First-principles data

r²SCAN ΔSCF predicts that the Al-vacancy pair (Al(Sc)–V(O)) in C-type Sc2O3 (charge 0, on the Sc site with 6 O at 2.12 Å, atom: Al with 5 O at 1.90 to 1.97 Å, part of the defect) (remark: such values missed their lab check, which had only other elements) has a core-level Al 2p binding-energy shift (relative to Al on Sc's site at charge 0) of -0.49 eV, an initial-state part of the Al 2p shift (relative to Al on Sc's site at charge 0) of -0.02 eV and a final-state (screening) part of the Al 2p shift (relative to Al on Sc's site at charge 0) of -0.47 eV.
HSE06 ΔSCF predicts that an Al atom (bonded to 5 O at 1.76 to 1.95 Å; 2.2 Å from the defect's centre; 0.9 Å into the amorphous Al2O3 from the interface) at an O vacancy with added H (charge +3; 1.2 Å into the amorphous HfO2 from the interface) in a stack of a-HfO2/a-Al2O3 stack (remark: atoms' shifts narrowly missed their lab check; one small model of the interface; includes a wider rearrangement of the stack; atoms move off their sites; the passivant doesn't stay bonded at the defect; the frozen core made Al's shifts 12% off in test molecules) has a core-level Al 2p binding-energy shift (relative to the same atom without the defect) of 0.91 eV.
r²SCAN ΔSCF on HSE06 geometries predicts that an Al atom (bonded to 5 O at 1.80 to 1.98 Å; 2.0 Å from the defect's centre; at the interface) at an O vacancy (charge +2; 0.1 Å into the amorphous Al2O3 from the interface) in a stack of amorphous Al2O3 on amorphous InGaZn4O7 (remark: atoms' shifts narrowly missed their lab check; one small model of the interface; includes a wider rearrangement of the stack; the frozen core made Al's shifts 12% off in test molecules) has a core-level Al 2p binding-energy shift (relative to the mean line inside the amorphous Al2O3 without the defect) of 0.97 eV.
HSE06 ΔSCF on r²SCAN geometries gives the Cl-Ga pair (Cl(O)–Ga(Al)) in α-Al2O3 (charge +1, atom: Al with 5 O at 1.77 to 2.04 Å and 1 Cl at 2.25 Å, 2.3 Å from the defect) (remark: such values missed their lab check, which had only other elements) a core-level Al 2p binding-energy shift (relative to the perfect crystal) of 0.60 eV.
r²SCAN ΔSCF predicts that an Al atom (bonded to 11 Ti at 2.81 to 2.97 Å; 3.1 Å from the defect's centre; 4.1 Å into the electrode from the electrode's other outer plane) at a Ti vacancy (4.1 Å into the electrode from the electrode's outer plane) in a stack of monoclinic HfO2(001) between Ti3AlC(001) electrodes (remark: atoms' shifts narrowly missed their lab check; one small model of the interface; the stack's own moments are left out; the frozen core made Al's shifts 12% off in test molecules) has a core-level Al 2p binding-energy shift (relative to the same atom without the defect) of -0.29 eV.
PBEsol ΔSCF on HSE06 geometries predicts that an Al atom (bonded to 4 N at 1.89 to 1.91 Å; 3.9 Å from the defect's centre; 1.6 Å into the Al0.25Ga0.75N from the interface at the Ga face (0001) of GaN) at interstitial H (charge +1; 0.2 Å into the Al0.25Ga0.75N from the interface at the Ga face (0001) of GaN) in a stack of pseudomorphic Al0.25Ga0.75N/GaN(0001) (remark: atoms' shifts narrowly missed their lab check; one small model of the interface; the alloy is an ordered stand-in; the frozen core made Al's shifts 12% off in test molecules) has a core-level Al 2p binding-energy shift (relative to the same atom without the defect) of 0.25 eV, an initial-state part of the Al 2p shift (relative to the same atom without the defect) of 0.24 eV and a final-state (screening) part of the Al 2p shift (relative to the same atom without the defect) of 0.01 eV.
PBEsol ΔSCF on HSE06 geometries gives an Al atom (bonded to 4 O at 1.73 to 1.85 Å; 1.9 Å from the defect's centre; 0.9 Å into the amorphous Al2O3 from the interface) at an O vacancy (charge +2; 0.1 Å into the amorphous Al2O3 from the interface) in a stack of amorphous Al2O3 layer on a bixbyite-structured In2O3(001) substrate (remark: atoms' shifts narrowly missed their lab check; one small model of the interface; includes a wider rearrangement of the stack; the frozen core made Al's shifts 12% off in test molecules) a core-level Al 2p binding-energy shift (relative to the mean line inside the amorphous Al2O3 without the defect) of 0.49 eV, an initial-state part of the Al 2p shift (relative to the mean line inside the amorphous Al2O3 without the defect) of 0.65 eV and a final-state (screening) part of the Al 2p shift (relative to the mean line inside the amorphous Al2O3 without the defect) of -0.16 eV.
r²SCAN ΔSCF predicts that the C-H pair (C(As)–H(i)) in AlAs (charge -2, atom: Al with 1 H at 1.79 Å, 1 C at 2.02 Å, 3 As at 2.53 to 2.74 Å and 1 Al at 2.79 Å, 1.8 Å from the defect) (remark: such values missed their lab check, which had only other elements; one k-point can split like atoms by about 0.3 eV) has a core-level Al 2p binding-energy shift (relative to the perfect crystal) of -0.83 eV, an initial-state part of the Al 2p shift (relative to the perfect crystal) of -0.95 eV and a final-state (screening) part of the Al 2p shift (relative to the perfect crystal) of 0.12 eV.
LAK ΔSCF on r²SCAN geometries predicts that an Al atom (bonded to 4 O at 1.75 to 1.82 Å; 3.1 Å into the amorphous Al2O3 from the electrode's outer plane) in a stack of Mo(110)/a-Al2O3/Mo(110) (remark: atoms' shifts narrowly missed their lab check; one small model of the interface; the stack has a lower, rebuilt form; the shift's zero is unsure by a few tenths of an eV; the frozen core made Al's shifts 12% off in test molecules) has a core-level Al 2p binding-energy shift (relative to the mean line 3 to 5.5 Å from the metal in the amorphous Al2O3) of 0.04 eV.
PBEsol ΔSCF on HSE06 geometries gives an Al atom (bonded to 5 O at 1.80 to 2.01 Å; 3.2 Å from the defect's centre; 1.8 Å into the amorphous Al2O3 from the interface) at an O vacancy (charge +2; 2.1 Å into the amorphous Al2O3 from the interface) in a stack of amorphous Al2O3 on amorphous In3GaZn2O8 (remark: atoms' shifts narrowly missed their lab check; one small model of the interface; includes a wider rearrangement of the stack; atoms move off their sites; the frozen core made Al's shifts 12% off in test molecules) a core-level Al 2p binding-energy shift (relative to the same atom without the defect) of 0.98 eV, an initial-state part of the Al 2p shift (relative to the same atom without the defect) of 1.09 eV and a final-state (screening) part of the Al 2p shift (relative to the same atom without the defect) of -0.11 eV.
r²SCAN ΔSCF on HSE06 geometries gives an Al atom (bonded to 1 H at 1.66 Å and 5 O at 1.80 to 2.01 Å; bonded to the added H; 3.6 Å into the amorphous Al2O3 from the interface at the N face (000-1) of GaN) at interstitial H (charge -1; 3.2 Å into the amorphous Al2O3 from the interface at the N face (000-1) of GaN) in a stack of Al2O3 on (0001)-oriented GaN (remark: atoms' shifts narrowly missed their lab check; one small model of the interface; the glass has partly ordered; includes a wider rearrangement of the stack; the frozen core made Al's shifts 12% off in test molecules) a core-level Al 2p binding-energy shift (relative to the mean line inside the amorphous Al2O3 without the defect) of -1.12 eV.